Simulation summary

| crystal | space group | case | functional | remark | result |
|---|---|---|---|---|---|
| monoclinic hafnium oxide | P2₁/c | (V_O + F_O) complex, charge 0, spin 1/2, on the O site with 4 Hf at a mean 2.20 Å and the O site with 3 Hf at a mean 2.08 Å, about C1 symmetry, nucleus: Hf with 7 O at 2.04 to 2.26 Å, 5.75 Å from the atom with the most spin | DD-PBE0 on HSE06 geometries | - | spin density integrated over the atom's Voronoi cell 0.008 electrons |
| bixbyite In2O3 | Ia-3 | N on O's site next to N on O's site, in its lowest form at each charge | HSE | the supercell may bias an open shell's anisotropy; not checked against measurements | (+2/+1) charge transition level above the VBM at -1.5% hydrostatic volume change 2.451 eV; (+2/+1) transition level above the valence band maximum under -2% biaxial (001) in-plane strain, for the lowest-energy orientation 2.417 eV; (+2/+1) charge transition level above the VBM at -1% strain under uniaxial stress along [110], most favorable defect orientation 2.479 eV; (+2/+1) charge transition level above the VBM at +1% strain under uniaxial stress along [110], most favorable defect orientation 2.517 eV |
| monoclinic gallium oxide | - | point defect Hg_Ga, Ga site with 6 O ligands, mean bond length 2.00 Å, net spin moment 2 μB when the charge is +1 and 1 μB when it is 0 | r²SCAN | the host also self-traps holes; from an extrapolated curve; such barriers missed their lab check, and real ones can be far lower | classical barrier to hole trapping by the defect in charge state 0, from configuration-coordinate curves 0.01 eV; Eb (Marcus), hole capture, q = 0 0.01 eV |
| (110)-oriented SrTiO₃/BaZrO₃ perovskite superlattice | - | 3 and 1 cation planes in turn, stress-free, space group Pmc21, pseudocubic axes a ≤ b | GGA-PBEsol | not checked against measurements; its symmetry isn't settled | cell parameter a 3.953 Å; unit cell parameter b 3.953 Å; length of lattice vector c 4.030 Å; cell volume divided by the number of formula units 62.97 Å³; mean interoctahedral B–X–B bond angle 169.8 degrees; maximum deviation from 90° of the angles between lattice vectors 0.2 degrees |
| In-Zn-O in the amorphous phase (In:Zn at. ratio 1:1) | - | O atom (bonded to 2 In and 2 Zn; 3.40 Å from the defect) at interstitial H (charge -1; as a hydroxyl; nearest metals In at 2.7 Å, In at 2.7 Å, In at 2.9 Å, In at 3.1 Å and Zn at 3.1 Å) | LAK on r2SCAN geometries | such values missed their lab check; a learned potential made the glass; it may ionize in a larger cell; metals trap two of the electrons, and in HSE06 such forms are almost never as stable as charge +1; includes a lasting rearrangement of the glass | ¹⁷O NMR quadrupolar coupling parameter C_Q -2.16 MHz |
| iridium (Ir) | Fm3̄m | γ-line for a rigid shift of 1/6[112̄] on the (111) plane, εzz = −3% (z ∥ plane normal), enthalpy at the corresponding fixed σzz | PBEsol on r2SCAN geometries | not checked against measurements | unstable stacking fault energy γ_usf with relaxation only normal to the slip plane 893 mJ/m²; generalized stacking fault energy (GSFE) at the end of the slip path, relaxed only normal to the fault plane 388 mJ/m² |
| amorphous Al₂O₃ surface at a coverage of 7.2 F atoms per nm² | - | surface Al atom (bonded to 2 F and 2 O, and to Cl of the adsorbate; 0.1 Å below the adsorbate-free surface's top heavy atom) beside intact adsorbed BCl3, adsorption density 0.90 nm⁻² | PBEsol ΔSCF on r2SCAN+rVV10 geometries | its lab check passed, but had no case like this; one small patch, and a learned potential made the glass; the surface is metastable, as it has a lower form; partly dissociated, with a bond stretched by over 18%; its calibration, in a metal, may not carry over; at best metastable, as a reacted form is lower; a bond of the surface opens | EB(Al 2p3/2) (adsorbate-free surface E_vac = 0, calibrated to one experimental line) 81.02 eV |
| the reaction NH2* → NH* + H* on Al-terminated Al3Ti(110) | - | - | optB88-vdW//rev-vdW-DF2 | not checked against measurements | reaction energy with each species adsorbed separately -0.22 eV |
| Si(100)-(2×1), with one H on each dimer atom, after replacing 5.1 H per nm² by Br | - | reaction H(surface) + 1/2 Br2(g) → Br(surface) + 1/2 H2(g), 1.18 nm² cell | HSE06//r2SCAN+rVV10 | r2SCAN+rVV10 missed its lab check on metals | ΔEr averaged over coverage from 0 to this value -1.20 eV |
| bare ruthenium(0001) | - | (ethylcyclopentadienyl)(pyrrolyl)ruthenium adsorbed, 1.01 nm² periodic slab model | RPBE//r2SCAN+rVV10 | not checked against measurements; crowded by its periodic images; the adsorbed molecule has a nearly broken bond | adsorption energy of the intact molecule, negative when bound -1.21 eV |
| gaseous Rh(thd)⁻ | - | doublet, anion of: (2,2,6,6-tetramethyl-3,5-heptanedionato)rhodium | r2SCAN-D4//ωB97X-D3(BJ) | a ground state's spin is unsure | change in electronic energy from doublet to quartet 0.09 eV |
| gas-phase ion-pair formation e⁻ + NMe2 → MeN=CH2⁺ + H⁻ + e⁻ | - | parent molecule: dimethylaminyl radical | r2SCAN-D4//ωB97X-D3(BJ) | not checked against measurements | thermodynamic threshold energy at 0 K 9.70 eV |
| 4H-silicon carbide | P6₃mc | (V_C + O_C) complex, 4H polytype, charge +1, spin 1/2, on the hexagonal site of C and the quasi-cubic site of C, about Cs symmetry, nucleus: O with 3 Si at 1.84 to 1.85 Å, part of the defect, 3.71 Å from the atom with the most spin | HSE | - | principal component of A(¹⁷O) with the smallest absolute value 3.89 MHz; ¹⁷O A-tensor eigenvalue of intermediate magnitude 3.92 MHz; largest-magnitude principal value of the ¹⁷O hyperfine tensor 4.79 MHz; core spin-polarisation contribution to A_iso(¹⁷O) -0.30 MHz |
| ZrI4 adsorbed on α-cristobalite SiO2(101) with 4.9 single silanols per nm² | - | coverage 0.61 per nm², intact | r2SCAN+rVV10 | - | shortest bond from adsorbate Zr to surface O 2.35 Å; d_min(H···I) for O-H···I hydrogen bonds donated by the surface 2.80 Å; largest change in d(I–Zr) from the free to the adsorbed molecule 0.090 Å |
| the reaction Ru(cyclo[C(CHCH3)CHCHCHCH])(EtCp)* → Ru(EtCp)* + cyclo[C(CHCH3)CHCHCHCH]* on Al-terminated RuAl(100) | - | - | harmonic transition-state theory on optB88-vdW//rev-vdW-DF2 | the same calculation in rev-vdW-DF2 missed its lab check on barriers; a bond is so stretched that an adsorbate may be little more than its pieces | log10(kf/s⁻¹) at 200 °C 11.7; log10(kf/s⁻¹) at 300 °C 11.9; log10(kf/s⁻¹) at 400 °C 12.0 |
| amorphous oxide with a metal composition of In:Ga:Zn = 1:4:1 | - | O atom (bonded to 2 In and 2 Ga; 2.49 Å from the defect) at an O vacancy holding one H (charge -1; as H on metal; the missing O was bonded to 1 In and 2 Ga; nearest metals Ga at 1.4 Å, In at 1.9 Å, Ga at 2.1 Å, In at 3.4 Å and Ga at 3.5 Å) | r²SCAN | such values missed their lab check; a learned potential made the glass; metals trap two of the electrons, and in HSE06 such forms are almost never as stable as charge +1; the sign means little, as η is near 1 | ¹⁷O NMR quadrupolar coupling parameter C_Q 2.62 MHz; asymmetry ηQ of the quadrupole coupling tensor 0.92 |
| reduced-density amorphous InGaZnO₄ (ρ = 5.24 g cm⁻³) | - | O atom (bonded to 2 Ga and 1 Zn; 2.90 Å from the defect) at an O vacancy holding two H (charge 0; as two H on metals; the missing O was bonded to 2 Ga and 1 Zn; nearest metals Zn at 1.7 Å, Ga at 2.0 Å, Ga at 2.7 Å, Zn at 2.8 Å and Zn at 3.5 Å) | HSE06 on r2SCAN geometries | such values missed their lab check; a learned potential made the glass; includes a lasting rearrangement of the glass | ¹⁷O NMR quadrupolar coupling parameter C_Q -5.36 MHz |
| cyclo[CH(SiCl₂)CHCHCHCH]* to cyclo[CH(SiCl)CHCHCHCH]* + Cl* over Ru/Si-terminated CsCl-type RuSi(110) | - | - | harmonic transition-state theory on r2SCAN+rVV10//rev-vdW-DF2 | the same calculation in rev-vdW-DF2 missed its lab check on barriers | log10(kf/s⁻¹) at 200 °C 5.1; log10(kf/s⁻¹) at 300 °C 6.4; log10(kf/s⁻¹) at 400 °C 7.4; lg(k_rev/s⁻¹) at 300 °C, site-normalised, unit coverages 8.9 |
| near-interface oxygen vacancy in a-Al₂O₃/a-InGaZnO₄ | - | 6.4 Å into the amorphous InGaZnO4 from interface 1, total charge +1, reaction: H in the O vacancy → the vacancy + H on a nearby anion | HSE06 + transition-state theory with a kT/h prefactor | one path at one site in one model; an end point may not be fully relaxed; may include a change elsewhere in the stack; the path dips below its start; not checked against measurements | log10(kf/s⁻¹) with zero-point energy correction at 125 °C 1.7; log10(kf/s⁻¹) with zero-point energy correction at 400 °C 6.5 |
| Sc-doped wurtzite AlN with Sc on 41.7% of cation sites | - | (0001) film, 0% epitaxial strain, one Al₂₈Sc₂₀N₄₈ SQS supercell | GGA-PBEsol | not checked against measurements | unit-cell parameter a 3.318 Å; unit-cell dimension along the c axis 4.929 Å |
| disilicon dinitride oxide (Si₂ON₂) | Cmc2₁ | point defect Fe_Si, using elemental reference phases for the atomic chemical potentials | rev-vdW-DF2 with HSE06 band edges | not checked against measurements | defect formation energy at mid-gap 4.21 eV; stable charge state q at midgap EF -1 e |
| polar o-ZrO₂ with 3.12% of the cations replaced by Ba and 1.56% of the O sites left vacant as compensation | - | on a (111) polar-phase template at -3% epitaxial strain, in its own energetically favored orientation, one Zr₃₁BaO₆₃ quasirandom configuration | HSE06 on r2SCAN+rVV10 geometries | not checked against measurements | highest occupied level relative to that of the polar Pca2_1 film, aligned at the anions 0.00 eV; ΔE_CBM vs polar Pca21 film (anion alignment) 0.00 eV |
| dissociation step *RhH(PF₃)₃ → *RhH(PF₃)₂ + *PF₃ on the (111) facet of Rh | - | - | harmonic transition-state theory on r2SCAN+rVV10//rev-vdW-DF2 | the same calculation in rev-vdW-DF2 missed its lab check on barriers; a bond is so stretched that an adsorbate may be little more than its pieces; a ligand is bound by another atom than usual; no saddle was found on the path; the slab's lower magnetic state isn't used | lg(k_rev/s⁻¹) at 300 °C, site-normalised, unit coverages 6.7 |
| wurtzite Al0.75Sc0.25N with Zn on 12.5% of the cation sites and compensating vacancies on 4.17% of the N sites | - | stress-free, one quasi-random Al30Sc12Zn6N46 cell | r2SCAN+rVV10 | - | average effective coordination number of Al 3.9; mean Al bond length 1.893 Å; average effective coordination number of Zn 3.3; mean Zn bond length 1.996 Å; average effective coordination number of Sc 3.9; mean Sc bond length 2.081 Å |
| wurtzite GaN | P63mc | vacancy of Ga next to a vacancy of N, charge +1, spin 1/2, about C1 symmetry, nucleus: Ga with 4 N at 1.94 to 1.95 Å, 3.5 Å from the atom with the most spin | HSE | the isotropic part lacks core polarization | principal value of A(⁶⁹Ga) closest to zero -6.29 MHz; intermediate-magnitude principal value of the ⁶⁹Ga hyperfine tensor -7.48 MHz; principal value of A(⁶⁹Ga) with the greatest magnitude -7.81 MHz |
| amorphous In-Ga-Zn oxide (In:Ga:Zn = 2:2:1) | - | In atom (bonded to 5 O; 2.66 Å from the defect) at interstitial H (charge -1; as a hydroxyl; nearest metals Zn at 2.5 Å, In at 2.7 Å, In at 2.8 Å, Ga at 2.9 Å and Zn at 2.9 Å) | r²SCAN | not checked against measurements; a learned potential made the glass; it may ionize in a larger cell; metals trap two of the electrons, and in HSE06 such forms are almost never as stable as charge +1; includes a lasting rearrangement of the glass; without the cell's charged background, about 0.2 eV higher per unit of positive charge; with the core hole its sign may differ | initial-state In 1s binding energy relative to the average for indium in the defect-free film 0.20 eV; ΔEB(In 1s, initial state) with respect to the same site in the defect-free cell 0.28 eV |
| intermetallic HfCd | P4/nmm | cell and coordinates from the r²SCAN meta-GGA | PBEsol + Boltzmann transport with a constant mean free path | the same calculation in r2SCAN missed its lab check | apparent Hall density at T = 295 K based on the magnitude of the average RH 2.09 ×10²² cm⁻³; Hall mobility at 295 K divided by the mean free path in nm 2.09 cm²/Vs |
| reaction Co(iPr-amd)2* → Co(CH3CH(CH3)NC(CH2)NCH(CH3)CH3)(iPr-amd)* + H* on Si-terminated CoSi2(111) | - | iPr-amd: N,N'-diisopropylacetamidinate | rev-vdW-DF2 | - | breaking C-H bond distance at the TS 1.60 Å; magnitude of the imaginary vibrational wavenumber at the saddle point, slab kept rigid 855 cm^-1; net charge on the adsorbate at the saddle point (Bader partitioning) -1.14 e; ZPE correction to the forward barrier -0.21 eV |
| amorphous In-Ga oxide (In:Ga = 1:1) | - | H atom (neighbours In at 1.90 Å (which has 4 O), In at 2.05 Å (5 O); nearest O at 2.66 and 2.71 Å) at an O vacancy holding one H (charge -1; as H on metal; the missing O was bonded to 4 In; nearest metals In at 2.1 Å, In at 2.3 Å, In at 2.3 Å, In at 2.6 Å and Ga at 3.1 Å) | LAK on r2SCAN geometries | such values missed their lab check, which had only other elements; a learned potential made the glass; it may ionize in a larger cell; metals trap two of the electrons, and in HSE06 such forms are almost never as stable as charge +1 | C_Q(²H) 0.051 MHz; asymmetry ηQ of the quadrupole coupling tensor 0.33 |
| gas-phase reaction Ti(MeCp)(OMe)3 → Ti(MeCp)(OMe)2 + OMe | - | - | a collision-limit estimate on CCSD(T)//PBE0-D3(BJ) | not checked against measurements | log10 of the upper-bound first-order rate constant (s⁻¹) in the high-pressure limit at 200 °C -21.0; log10 of the upper-bound first-order rate constant (s⁻¹) in the high-pressure limit at 300 °C -13.9; log10 of the upper-bound first-order rate constant (s⁻¹) in the high-pressure limit at 400 °C -8.9 |
| gaseous NbF | - | name: niobium monofluoride | ωB97M-V without VV10//ωB97X-D3(BJ) | not checked against measurements | isotropic static electronic polarizability 11.8 Å³ |
| the gas-phase dissociative ionization e⁻ + InMe(Me-amd) → InMe + Me-amd⁺ (rearranged) + 2 e⁻ | - | Me-amd: N,N'-dimethylacetamidinato | ωB97M-V//ωB97X-D3(BJ) | not checked against measurements | thermodynamic threshold energy at 0 K 10.12 eV |